ScIrSi2 (space group Pnma) / r²SCAN / reflectivity (450 nm): 51 % / reflectivity (550 nm): 50 % / reflectivity (633 nm): 46 % / reflectivity (650 nm): 46 %
MnPd6In (space group P4/mmm) / r²SCAN / E_form: -0.41 eV/atom
CaF (space group P4/nmm) / r2SCAN+rVV10 / N(EF): 0.27 per eV per atom
La6Ge2PN (space group P21/c) / r2SCAN+rVV10 / La 5d PDOS at EF (states/eV/La atom): 0.57 / La 4f PDOS at EF (states/eV/La atom): 0.061 / Ge 4s PDOS at EF (states/eV/Ge atom): 0.012 / Ge 4p PDOS at EF (states/eV/Ge atom): 0.17 / P 3p PDOS at EF (states/eV/P atom): 0.079 / N 2p PDOS at EF (states/eV/N atom): 0.053